Mn diffusion along the coincidence interface of Cu(111) with Ti(0001) (matched at 4:3 surface cells, rotated by 30°, Ti strained by -0.6% and -0.6%) was studied in RPBE (remark: the same calculation in r2SCAN missed its lab check; an idealized interface), where its relative energy of substitutional Mn, referenced to the most stable Mn state there equals 0.00 eV and its relative stability of the Mn_Cu–V_Cu pair (energy above the most stable Mn state there) equals 0.65 eV.
Mn diffusing along the Σ11 (113)[1-10] STGB of fcc Rh was studied in PBEsol (remark: the same calculation in r2SCAN missed its lab check), where its relative energy of substitutional Mn, referenced to the most stable Mn state there equals 0.00 eV, its relative stability of the Mn_Rh–V_Rh pair (energy above the most stable Mn state there) equals 1.76 eV and its relative energy of the Mn interstitial or interstitialcy, referenced to the most stable Mn state there equals 2.41 eV.
Within PBEsol, Mn diffusion along the Σ19 (331)[1-10] symmetric tilt grain boundary in fcc Cu (remark: the same calculation in r2SCAN missed its lab check) is found to have a relative energy of substitutional Mn, referenced to the most stable Mn state there of 0.00 eV, a relative stability of the Mn_Cu–V_Cu pair (energy above the most stable Mn state there) of 0.59 eV and a relative energy of the Mn interstitial or interstitialcy, referenced to the most stable Mn state there of 0.76 eV.